Simulation summary

Na3La2PuS6 in C2/m
functional: r2SCAN+rVV10
depth of the other spin channel's band edge below the valence band maximum: 1.55 eV
spin splitting between the conduction band edges: 0.53 eV

CrCl3·6H2O in R-3c, no. 167
functional: r2SCAN+U+rVV10
depth of the other spin channel's band edge below the valence band maximum: 0.00 eV
spin splitting between the conduction band edges: 0.56 eV

C15H17CuN5O in P21, no. 4
functional: r2SCAN+rVV10
depth of the other spin channel's band edge below the valence band maximum: 0.47 eV
spin splitting between the conduction band edges: 0.38 eV

SrMnP2O8 in P-1, no. 2
functional: r2SCAN+U
depth of the other spin channel's band edge below the valence band maximum: 0.05 eV
spin splitting between the conduction band edges: 1.42 eV

PuI2F in R3m, no. 160
functional: r2SCAN+rVV10
depth of the other spin channel's band edge below the valence band maximum: 1.00 eV
spin splitting between the conduction band edges: 1.45 eV

Mn2CuBa2F14 in C2/c, no. 15
functional: r2SCAN+U
depth of the other spin channel's band edge below the valence band maximum: 0.08 eV
spin splitting between the conduction band edges: 0.92 eV

NpCs2Br4F2 in C2/m, no. 12
functional: r2SCAN+U
depth of the other spin channel's band edge below the valence band maximum: 0.41 eV
spin splitting between the conduction band edges: 0.61 eV

Co5(HPO4)2(PO4)2·4H2O in C2/c, no. 15
functional: r2SCAN+U
depth of the other spin channel's band edge below the valence band maximum: 0.05 eV
spin splitting between the conduction band edges: 0.03 eV

C18H32CuN2O16 in P-1, no. 2
functional: r2SCAN+rVV10
depth of the other spin channel's band edge below the valence band maximum: 0.40 eV
spin splitting between the conduction band edges: 0.68 eV

Cr4FeCuSe4S4 in F-43m, no. 216
functional: r2SCAN
depth of the other spin channel's band edge below the valence band maximum: 0.41 eV
spin splitting between the conduction band edges: 0.62 eV

Ti2MnNa3Se6 in P-1, no. 2
functional: r2SCAN
depth of the other spin channel's band edge below the valence band maximum: 0.66 eV
spin splitting between the conduction band edges: 0.22 eV

Mn3MgCuO8 in C2/m, no. 12
functional: r2SCAN+U
depth of the other spin channel's band edge below the valence band maximum: 0.34 eV
spin splitting between the conduction band edges: 0.64 eV

Rb4NpI7 in C2/m
functional: r2SCAN+U
depth of the other spin channel's band edge below the valence band maximum: 0.51 eV
spin splitting between the conduction band edges: 0.82 eV

C20H28CuN10O8 in P-1
functional: r2SCAN+rVV10
depth of the other spin channel's band edge below the valence band maximum: 0.29 eV
spin splitting between the conduction band edges: 1.57 eV

double perovskite NbGdBa2O6 in I4/m, no. 87
functional: r2SCAN
depth of the other spin channel's band edge below the valence band maximum: 0.15 eV
spin splitting between the conduction band edges: 0.15 eV

CrPoBr in P3m1
functional: r2SCAN+rVV10
depth of the other spin channel's band edge below the valence band maximum: 0.83 eV
spin splitting between the conduction band edges: 1.29 eV